| Crystal | Symmetry | System | Functional | Remark | Isotropic hyperfine constant a of ⁵⁵Mn [MHz] | Axial hyperfine constant b(⁵⁵Mn) (A∥ = A_iso + 2b) [MHz] |
|---|---|---|---|---|---|---|
| gallium mononitride (GaN) | - | manganese-on-gallium substitution (Mn_Ga), charge 0, spin 2, about C3v symmetry, nucleus: Mn with 4 N at 1.91 to 2.01 Å, part of the defect and with the most spin | PBEsol on HSE06 geometries | transition-metal guests' couplings missed their lab check; the orbital term is left out, and may be large | -85.9 | -28.2 |
| monoclinic indium gallium zinc oxide (InGaZnO4) | P2/m, No. 10 | manganese-on-gallium substitution (Mn_Ga), Ga and Zn ordered in rows, charge 0, spin 2, about Cs symmetry, nucleus: Mn with 5 O at 1.90 to 1.97 Å, part of the defect and with the most spin | r2SCAN on HSE06 geometries | transition-metal guests' couplings missed their lab check; the orbital term is left out, and may be large | -109 | -31.6 |
| elemental silicon (Si) | - | manganese interstitial (Mn_i), charge +1, spin 2, about C3v symmetry, nucleus: Mn with 10 Si at 2.40 to 2.78 Å, part of the defect and with the most spin | DD-PBE0 on HSE06 geometries | transition-metal guests' couplings missed their lab check; the orbital term is left out, and may be large | -89.5 | -15.6 |
| bixbyite In2O3 | Ia-3 | Mn on In's site, charge 0, spin 2, on the In site with 6 O at a mean 2.19 Å, about C2 symmetry, nucleus: Mn with 6 O at 1.93 to 2.30 Å, part of the defect and with the most spin | r2SCAN on HSE06 geometries | transition-metal guests' couplings missed their lab check; the orbital term is left out, and may be large | -72.1 | 26.8 |